Compound  Symmetry  System  Theory  Remark  Result
CrRh intermetallic  Cmmm, No. 65  (100)-oriented surface, 11.4 Å thick film  vdW-DF-C09  -  N(E) within ~0.2 eV of E_F 1.399 states/eV per atom
HfZrZn₄ intermetallic  Immm, No. 71  (100)-oriented surface, 8.5 Å thick film  r²SCAN+SOC  -  N(E) within ~0.2 eV of E_F 0.972 states/eV per atom
HfTi₂AlN (hafnium titanium aluminum nitride)  Cmcm, No. 63  (110)-oriented surface, 11.9 Å thick film  r2SCAN  -  N(E) within ~0.2 eV of E_F 0.755 states/eV per atom
La₂C₂O (010)  C2/c, No. 15  8.6 Å thick film  PBEsol  -  N(E) within ~0.2 eV of E_F 0.277 states/eV per atom
VMn₃Te₈ (vanadium manganese telluride)  R3̄m, No. 166  2D slab, 2 monolayers  vdW-DF-C09  -  N(E) within ~0.2 eV of E_F 0.460 states/eV per atom; spin polarisation near the Fermi level 53.91 %; maximum local spin moment 3.164 Bohr magnetons
ScTe₄ (scandium telluride)  P4/mcc, No. 124  -  HISS+SOC  -  N(E) within ~0.2 eV of E_F 0.282 states/eV per atom
Fe2PtAu  P4/mmm  (110) surface, 3.8 Å film  rMS-RPBEl  -  N(E) within ~0.2 eV of E_F 0.769 states/eV per atom; spin polarisation near the Fermi level -54.85 %; maximum local spin moment 3.161 Bohr magnetons
TaPtZn2  P4mm  (110) surface, 4.0 Å film  vdW-DF3-opt1  doubtful  N(E) within ~0.2 eV of E_F 0.720 states/eV per atom